First-principles data

Crystal & Method & Remark & Harmonic free energy of adsorption at 10 Pa (200 °C) [eV] & Harmonic free energy of adsorption at 10 Pa (300 °C) [eV] & Harmonic free energy of adsorption at 10 Pa (400 °C) [eV] \\
\hline
C$_2$H$_2$ surface species on tetragonal MoSi$_2$(110) with Mo and Si in the outermost layer & r2SCAN+rVV10//rev-vdW-DF2 & the same calculation in rev-vdW-DF2 missed its lab check on binding energies & -2.03 & -1.77 & -1.50 \\
MoH2Cp2 adsorbed on Mo(111) & RPBE//rev-vdW-DF2 & the same calculation in rev-vdW-DF2 missed its lab check on binding energies; some starts fell apart, so it may be short-lived & -0.16 & 0.13 & 0.41 \\
Ru(0001) with adsorbed CF$_4$ & rev-vdW-DF2 & this method missed its lab check on binding energies & 0.90 & 1.10 & 1.30 \\